Simulation summary

| compound | symmetry | case | theory | remark | result | experiment |
|---|---|---|---|---|---|---|
| monoclinic VMoAs<sub>4</sub> | Cm | (010) facet, 4.9 Å film | BEEF-vdW | doubtful: it includes the strain energy of another functional's geometry | surface energy 1.5 J/m2 | - |
| stannite-type copper cobalt germanium sulfide | - | - | DFT (r2SCAN) | not the ground state | lattice constant a 5.249 Å; lattice constant c 10.53 Å | a = 5.306 Å (tetragonal) |
| TaMoN2 | P-6m2 | (11-20) surface, 4.3 Å film | hybrid DFT (HSE06) | - | work function 3.7 eV | - |
| trigonal sodium hexafluoroiridate(IV) | P-31m | neutral fluorine vacancy, 27-atom cell | TM | - | net spin moment of the cell 2 μB; largest spin moment on one atom 0.647 μB | - |
| CrW5Os2S8 | P1 | - | r2SCAN+rVV10 | - | density of states within about 0.4 eV of the Fermi level 0.405 states/eV per atom | - |
| W3Mo2Ge2Si8 | C2/m | - | PET-OMAD-S (machine-learned potential) | - | bulk modulus 204 GPa | - |
| rhombohedral manganese carbodiimide | R-3m | nitrogen-site phosphorus, 1 in 16 | DFT (r2SCAN) | - | net spin moment of the cell 0.000 μB; largest spin moment on one atom 4.380 μB | - |
| TiNb2C | P63/mmc | (10-10) surface, 8.0 Å film | hybrid DFT (HSE06) | - | calculated band gap 0.0 eV | - |
| monoclinic Li<sub>2</sub>ThTl<sub>2</sub>S<sub>4</sub> | C2/m | sulfur-site chlorine (next to 1 Li), 1 in 16 | DFT (PBEsol) | - | calculated widest gap near the Fermi level 1.800 eV; calculated gap between filled and empty levels 0.000 eV | - |
| orthorhombic TiW<sub>2</sub>NbO<sub>8</sub> | Cmm2 | (010) facet, 10.3 Å film | DFT (PBEsol) | - | calculated band gap 0.0 eV | - |
| hexagonal Sr<sub>2</sub>AgPdNi<sub>7</sub>Au | P-6m2 | - | DFT (PBEsol) | - | formation energy 0.0 eV/atom | - |
| orthorhombic LaGaOSe<sub>2</sub> | Pca2<sub>1</sub> | neutral interstitial lithium atom, 40-atom cell, from the pure elements | r2SCAN+D3(BJ) | - | formation energy -0.3 eV | - |
| rhombohedral Y<sub>3</sub>Ag<sub>2</sub>Al<sub>7</sub> | R-3m | - | DFT (PBEsol) | - | density of states within about 0.4 eV of the Fermi level 0.374 states/eV per atom; shear modulus (Hill average) 60.97 GPa; Young's modulus (Hill average) 149.8 GPa; elastic constant C11 170.2 GPa; elastic constant C12 44.38 GPa; elastic constant C13 54.57 GPa | - |
| monoclinic SrLaAgSe<sub>3</sub> | C2/m | - | HSE12 | - | calculated widest gap near the Fermi level 2.134 eV; calculated gap between filled and empty levels 2.134 eV | - |
| cubic Sc<sub>2</sub>PdCu | Fm-3m | - | DFT (PBEsol) | - | density of states within about 0.4 eV of the Fermi level 0.753 states/eV per atom | - |
| tetragonal Sr<sub>3</sub>BiS<sub>4</sub> | I4/mmm | neutral interstitial hydrogen atom, 32-atom cell, from the pure elements | vdW-DF3-opt1 | doubtful: it includes the strain energy of another functional's geometry | formation energy 0.2 eV | - |
| orthorhombic Ba<sub>5</sub>Bi<sub>3</sub>O | Fmmm | neutral barium vacancy (12-fold site), 36-atom cell | r2SCAN+D3(BJ) | - | density of states within about 0.4 eV of the Fermi level 0.191 states/eV per atom | - |
| MgCdSe2 | P-4m2 | As substituting for Se, 1 in 16 | hybrid DFT (HSE06) | - | substitution energy 2.7 eV | - |
| rhombohedral CoNi<sub>3</sub>Cu<sub>3</sub> | R3m | - | SevenNet-0 (machine-learned potential) | without LO-TO splitting | highest zone-center phonon 270 cm-1 | - |
| rhombohedral Sr<sub>8</sub>Ir<sub>4</sub>CoPt<sub>3</sub> | R3m | - | DFT (PBEsol) | - | magnetic moment 0.1 μB/atom | - |
| orthorhombic Pd<sub>6</sub>AgAl<sub>2</sub> | Fmmm | - | MACE-MPA-0 (machine-learned potential) | - | volume 15 Å³/atom | - |
| orthorhombic Na<sub>2</sub>PSe<sub>3</sub> | Cmce | phosphorus-site silicon, 1 in 4 | SevenNet-0 (machine-learned potential) | - | substitution energy -0.5 eV | - |
| monoclinic PdNb<sub>2</sub>S<sub>6</sub> | C2/m | - | optB88-vdW | - | volume 20 Å³/atom | - |
| orthorhombic In<sub>4</sub>GaTe<sub>4</sub>Se | Imm2 | - | DFT (r2SCAN) | - | formation energy -0.4 eV/atom | - |